## gas-phase dissociative ionization e⁻ + Sn(allyl)2 → Sn(allyl) + allyl⁺ + 2 e⁻
PBE0-D3(BJ)//ωB97X-D3(BJ) results
remark: not checked against measurements
thermochemical threshold at 0 K: 9.90 eV